First-principles data

crystal; symmetry; case; functional; result
VW4Ir5; P4/mmm; -; r2SCAN; "V 3d PDOS per atom integrated over occupied states 3.8; normalized first moment of the occupied V 3d projected density of states about EF -2.09 eV; W 5d PDOS per atom integrated over occupied states 4.9; normalized first moment of the occupied W 5d projected density of states about EF -3.33 eV; Ir 5d PDOS per atom integrated over occupied states 7.9; normalized first moment of the occupied Ir 5d projected density of states about EF -3.70 eV"
Cl6 Cs1 Na2 Sb1; R3; -; r2SCAN+rVV10; "me* (∥ ab) 2.2 m₀; electron effective mass along c 5.4 m₀"
Au1 Br1 Cl2 Rb1; C2/m; -; r2SCAN+rVV10; conduction-band effective mass 0.30 m₀
Co1 Hf2 Ni6; C2/m; -; r2SCAN; "magnitude of the Co spin magnetic moment with spin-orbit coupling 1.44 Bohr magnetons; spin contribution to the total magnetic moment with SOC 2.28 μB per formula unit"
Zr2Mn3Fe; C2; -; r2SCAN; heat of formation -0.10 eV atom⁻¹
Ca1 Ir1 Sn1; P4/nmm; iridium-193 Mössbauer spectra; r2SCAN+rVV10; Ir isomer shift relative to Ir metal -0.59 mm/s
Rb3P (trirubidium phosphide); P63/mmc; -; HSE06; "theoretical smallest direct gap 0.68 eV; theoretical E_gap with SO coupling 0.49 eV"
Al18 Co5 Ni3; Cm; -; r2SCAN; "Co 3d partial density of states at the Fermi level per eV per Co atom 0.35; Ni 3d partial density of states at the Fermi level per eV per Ni atom 0.16; Al 3p partial density of states at the Fermi level per eV per Al atom 0.11"
Ag4 Au2 Pd3; C2/m; -; r2SCAN; "450 nm reflectance 53 %; 550 nm reflectance 57 %; 633 nm reflectance 61 %; 650 nm reflectance 61 %"
K2Ga4O7; P-31m; -; r2SCAN; "mean net atomic charge of K from Bader analysis 0.84 e; mean net atomic charge of Ga from Bader analysis 1.95 e; mean net atomic charge of O from Bader analysis -1.35 e"
Al3 Nd1 O7 Sr1; Cmm2; -; r2SCAN; valence-band separation Ev1 − Ev2 0.05 eV
Be1 Hg3 Te4; I-42m; -; r2SCAN+rVV10; "main component Vzz of the EFG tensor at Be 0.00 ×10²¹ V/m²; main component Vzz of the EFG tensor at Te -4.88 ×10²¹ V/m²; Te quadrupolar asymmetry parameter ηQ 0.46"
Ag2 Ba1 Mg2 Sn2; R-3m; -; r2SCAN; "ε1 at 633 nm 9.3; imaginary relative permittivity (2nk) at 633 nm 16"
C3 Sc2 W4 Zn3; C2/c; -; r2SCAN; theoretical E_gap with SO coupling 0.00 eV
Zr4CuAu; P4/mmm; -; r2SCAN; volume per atom 20.2 Å3/atom
Na2TlVBr6; P1; -; HSE06; theoretical E_gap 2.16 eV